First-principles data

According to HSE06@PBE, a two-dimensional (2D) nanosheet of Cd1 Mo1 O6 Te1 (space group P-42₁m, no. 113) (2 layers) has a theoretical band gap of 4.54 eV. As measured, bulk Cd1 Mo1 O6 Te1 (tetragonal, P-421m) has a band gap of 3.59 eV. According to GGA-PBEsol, Al2 Ga1 In1 Se2 Te2 (space group C2, no. 5) has a density of 5.246 g/cm³, a mean distance to the nearest neighbour of 2.650 Å, a lattice constant a of 10.14 Å, a lattice constant b of 8.115 Å, a lattice constant c of 6.316 Å and a β of the conventional cell of 127.5 °.